ScPdCuNi3 (space group R3m); DFT (LDA) (remark: doubtful: it includes the strain energy of another functional's geometry); mixing enthalpy with respect to F-43m ScPdNi4 and F-43m ScPdCu4 9.538 meV atom⁻¹
(110) Bi2OSF2 surface (space group Pmc2_1), 6.9 Å slab; hybrid DFT (HSE06) (remark: doubtful: it includes the strain energy of another functional's geometry); specific surface energy 0.24 J/m^2